Calculated properties

Compound & Symmetry & System & Functional & Remark & Isotropic ²⁷Al HFCC [MHz] & ²⁷Al anisotropic hyperfine constant b (A∥ = a + 2b) [MHz] \\
\hline
alpha-Al2O3 & - & vacancy–lanthanum complex (V_O–La_Al), charge -1, spin 1/2, about C1 symmetry, nucleus: Al with 5 O at 1.85 to 2.08 Å, 2.85 Å from the atom with the most spin & DD-PBE0 on HSE06 geometries & the isotropic part lacks core polarization & 233 & 9.52 \\
wurtzite AlN & P63mc, no. 186 & molybdenum at the aluminum position, charge +2, spin 1/2, about Cs symmetry, nucleus: Al with 4 N at 1.87 to 1.96 Å, 3.2 Å from the atom with the most spin, mean of 2 alike & DD-PBE0 on HSE06 geometries & the isotropic part lacks core polarization & 14.7 & 2.01 \\